Simulation summary

We ran r²SCAN on LiCu5F12 (Cmmm) and found that its V_zz(Li) is 0.06 ×10²¹ V/m², its η of the EFG at Li is 0.50, its Li quadrupolar coupling constant C_Q (absolute value) is 0.062 MHz and its highest Li NQR frequency is 0.032 MHz.